crystal  space group  system  functional  remark  result  lab value
In2Ga4PSb3As2  Pm  -  SevenNet-l3i5 (machine-learned potential)  -  polycrystalline longitudinal sound velocity 3.802 km s⁻¹; speed of sound (shear waves, polycrystal) 2.050 km s⁻¹; elastic-constant Debye temperature TD 224.1 K  -
PbSn4Se5  I4/mmm  -  PET-OMat-S (machine-learned potential)  without LO-TO splitting  highest-frequency Γ mode without LO–TO splitting 140 cm-1  -
CuTlSe2  I-42d  (110) surface, 8.3 Å film  LDA  -  IP 5.11 eV  -
CdHgS₃Zn  Imm2  (0 1 0) face, 4.0 Å film  LDA  -  γ_surf 0.41 J/m^2  -
Al₃B₈Mg  P6/mmm  carbon atom occupying a boron lattice site (site 2 of 2), 3.12% C  GGA-PBE  -  mean density of states in a window of roughly ±0.4 eV centred on EF 0.117 states/eV per atom  -
LaNi₂P₂  I4/mmm  (1 0 0) face, 6.0 Å film  LDA  doubtful: it includes the strain energy of another functional's geometry  γ_surf 1.65 J/m^2  -
AlN  F-43m  -  HSE03  -  calculated largest energy gap near the Fermi level 4.306 eV; calculated gap between the highest occupied and lowest unoccupied levels 4.306 eV  band gap = 5.34 eV (zincblende)
In₂MgSe₄  R-3m  2D slab, 2 layers  PBE+D3(BJ)  -  cleaving energy 0.30 J/m^2  -